At the TM level, Hf2S6Sn in P-31m (remark: doubtful: it includes the strain energy of another functional's geometry) shows an E_form of -1.25 eV/atom.
At the PBEsol+DMFT level, the point defect Mn_Sc (site 1 of 2) in O5Sc2Ti in Cmc21 (1 of 12 replaced) shows a maximum dynamically screened moment of a d shell in the paramagnetic state of 3.878 Bohr magnetons and a max. instantaneous d moment of 3.960 Bohr magnetons.
At the HSE06+D3 level, a freestanding sheet of ordered Hf0.5Zr0.5Se1.5Te0.5 in C2/m (3-layer-thick film) shows a calculated energy gap of 0.50 eV.
According to HSE06, the Ta4W5 (101) surface in I4/mmm (9.1-Å-thick slab) has a density of states N(E) averaged over approximately EF ± 0.2 eV of 0.638 states/eV per atom.
According to r2SCAN, BaP2Pt2Y in P-3m1 has an a-axis length of 4.147 Å and a c-axis lattice parameter of 8.682 Å.
According to HSE03, the (0001) surface of Co3Al4 in R-3m (19.2 Å film) (remark: doubtful: it includes the strain energy of another functional's geometry) has a γ_surf of 1.81 J/m2.
According to r2SCAN, a neutral Pt vacancy (next to 6 Ca and 3 Sn) in CaPtSn in P31m (27-atom cell, from the pure elements) has a formation energy E_f of 1.82 eV.
According to mBEEF, the point defect P_Sb⁰ in ordered InP0.75Sb0.25 in R3m (32-atom simulation cell) has a calculated E_LUMO − E_HOMO of 0.000 eV.
At the LDA level, Sb substituting for Bi in Sc4ZrNi2Bi in Fmmm (1 in 4) shows a density of states N(E) averaged over approximately EF ± 0.4 eV of 1.124 states/eV per atom.
According to MEAM (force field), the NiPt8 (001) surface in I4/mmm (7.7-Å-thick slab) has a γ_surf of 2.22 J/m2.
According to HSE06, the point defect V_F⁰ in FLaS in P63/mmc (24-atom simulation cell) (remark: doubtful: the moment doesn't fit the electron count, so bands are partly filled on this k-mesh) has a calculated widest gap in the density of states around EF of 2.285 eV, a calculated E_LUMO − E_HOMO of 0.000 eV, a net spin magnetisation per cell of 0.750 Bohr magnetons and a maximum site-projected spin moment of 0.040 Bohr magnetons. As measured, undoped FLaS (tetragonal, PbFCl type, P4/nmm) has an optical gap of 3.0 eV (diffuse reflectance).
According to LDA, rock salt AsIn has a density of states N(E) averaged over approximately EF ± 0.4 eV of 0.542 states/eV per atom.
At the r2SCAN+D3(BJ)-ATM level, SnTe4Zr in P2/m shows an E_form of -0.57 eV/atom.
At the PBEsol level, the point defect P_Sn (next to 2 Ge and 2 Sn) in ordered Sn0.25Ge0.75 in P-1 (1 of 8 replaced) shows a density of states N(E) averaged over approximately EF ± 0.4 eV of 0.159 states/eV per atom.
According to SG4, the (100) surface of Au6Ag2Zn3 in C2/m (13.9 Å film) has a density of states N(E) averaged over approximately EF ± 0.2 eV of 0.322 states/eV per atom.
At the EAM (force field) level, AgAuTa3 in I4mm (remark: doubtful: it relaxed to a cell whose proportions differ from the given one's by over 8%) shows an average volume per atom of 18.2 Å³/atom.